Calculated properties

DFT-PBEsol gives a neutral vacancy on the Au sublattice in CoAuAgSn₂ (space group P3m1, #156) (simulation box of 30 atoms) a density of electronic states g(E) within roughly 0.4 eV on either side of the Fermi level of 0.484 states/eV per atom and a largest local magnetic moment (spin contribution) of 0.000 Bohr magnetons. DFT-PBEsol predicts that the (100) facet of Au₃Al₂ (space group Pnma, #62) (t_film = 6.0 Å) has a surface energy per unit area of 1.18 J/m^2. r²SCAN+D3(BJ) predicts that the (010) surface of InAlBSb3 (space group Imm2) (4.2 Å film) has a computed min. direct gap of 0.650 eV. HISS predicts that an ultrathin sheet of UO₂F₂ (space group R3̄m, #166) (2 ML) has a conduction-band effective mass of 4.88 m_0. rev-vdW-DF2 predicts that the (100) facet of ScGeSe (space group P4/nmm, #129) (t_film = 11.0 Å) (remark: doubtful) has a density of electronic states g(E) within roughly 0.2 eV on either side of the Fermi level of 0.325 states/eV per atom. MS1 predicts that the (100) facet of Nb₈Ir (space group I4/mmm, #139) (t_film = 19.4 Å) has a work function Φ of 3.62 eV. MS-B86bl predicts that a Nb substitutional on Ta (site 1 of 3) in TaMoC₂ (space group P3, #143) (substituted fraction x = 1/9) (remark: doubtful: it includes the strain energy of another functional's geometry) has a substitutional energy of 0.06 eV. MS-B86bl predicts that a (101̄0) slab of ScInTe₂ (film thickness ~11 Å, plane indexed on the ordered lattice) has a density of electronic states g(E) within roughly 0.2 eV on either side of the Fermi level of 0.295 states/eV per atom. vdW-DF3-opt1 gives an Au substitutional on Ag in PtAgBi₆ (space group R3̄, #148) (substituted fraction x = 1/4) (remark: doubtful: it includes the strain energy of another functional's geometry) a substitutional energy of -0.49 eV. r²SCAN+SOC predicts that a neutral Rh-on-Ti antisite in TiRh₂Si (space group I4/mmm, #139) (simulation box of 32 atoms) has a density of electronic states g(E) within roughly 0.4 eV on either side of the Fermi level of 0.434 states/eV per atom. r²SCAN+SOC gives the (101̄1) facet of RhPt₂Sn₄ (space group R3̄m, #166) (t_film = 3.6 Å) (remark: doubtful: the k-mesh, or the interpolation on it, may be too coarse) a density of electronic states g(E) within roughly 0.2 eV on either side of the Fermi level of 0.564 states/eV per atom. DFT-HSE06 gives the (110) surface of MnP-type PdGe (space group Pnma) (7.6 Å film) (remark: doubtful) a density of electronic states g(E) within roughly 0.2 eV on either side of the Fermi level of 0.322 states/eV per atom. DFT-r2SCAN predicts that the (110) facet of NbMnRuIr (space group F4̄3m, #216) (t_film = 8.7 Å) has a density of electronic states g(E) within roughly 0.2 eV on either side of the Fermi level of 0.728 states/eV per atom, a spin polarization P close to the Fermi level of 7.82 % and a largest local magnetic moment (spin contribution) of 4.230 Bohr magnetons. DFT-HSE06 gives neutral interstitial H in MgZn₆O₇ (space group R3m, #160) (pure-element reservoirs, 42-atom supercell) (remark: doubtful: it includes the strain energy of another functional's geometry) an energy of formation of 1.73 eV. DFT-r2SCAN predicts that the (100) facet of ordered Mg₀.₇₅Zn₀.₂₅O (space group P4/nmm, #129) (t_film = 4.5 Å) has a surface energy per unit area of 2.41 J/m^2. DFT-r2SCAN predicts that a neutral vacancy on the Pd sublattice (site 3 of 3) in Pd₅Au₂Ag (space group Pbam, #55) (simulation box of 32 atoms) has a mean radial shift ⟨Δr⟩ of the defect's first neighbours (negative if inward) of -0.032 Å and a largest displacement of a host atom of 0.090 Å.